First-principles data

Task: estimate the r2SCAN result for KTbTe2 (R-3m) (remark: 4f moments left out).
Answer: net magnetic moment 0.0 μB per atom

Q: What does r2SCANh give for ordered AgIn0.5Al0.5O2 (#164)?
A: The net magnetic moment is 0.0 μB per atom.

Q: What does HSE06 give for B2 Li1 O5 Sc1 (#2)?
A: The net magnetic moment is 0.0 μB per atom.

Task: estimate the r2SCAN+rVV10 result for Cr2 O8 Pb1 Tl2 (#166).
Answer: net magnetic moment 0.0 μB per atom

Task: estimate the PBEsol result for In16 Re1 Ti47 (#8).
Answer: net magnetic moment 0.0 μB per atom

Q: What does r2SCAN give for Sr7CoTi6Ir2O24 (Cm) (remark: the magnetic order is undecided)?
A: The net magnetic moment is 0.0 μB per atom.

Task: estimate the r2SCAN+rVV10 result for ordered Hf0.5Ti0.5C (#166).
Answer: net magnetic moment 0.0 μB per atom

Q: What does r2SCAN give for Cs1 Ho1 S4 Si1 (#19) (remark: 4f moments left out)?
A: The net magnetic moment is 0.0 μB per atom.

Q: What does HSEsol give for O5 Sr2 Zn3 (#38)?
A: The net magnetic moment is 0.0 μB per atom.

Q: What does r2SCAN give for Cu4 Te3 Tl1 (#123)?
A: The net magnetic moment is 0.0 μB per atom.

Q: What does r2SCAN give for Ca7 Ga1 O88 Ta32 (#1) (remark: the magnetic order is undecided)?
A: The net magnetic moment is 0.0 μB per atom.

Task: estimate the HSE06+D3 result for Au2 Ge1 Hg1 Se2 Te2 (#5).
Answer: net magnetic moment 0.0 μB per atom